With r²SCAN, we obtain for K3Sb2 [C2/c] a cell length a of 9.259 Å, a cell length b of 9.535 Å, a lattice constant c of 9.261 Å, a density ρ of 3.047 g/cm³, an average distance from each atom to its closest neighbor of 3.280 Å and an angle between the a and c axes of the conventional cell of 105.8 deg.
Calculations on the (010) surface of Y2CoMnO6 [P21/c] (8.3 Å film) with r²SCAN yield a surface energy of 1.6 J/m^2.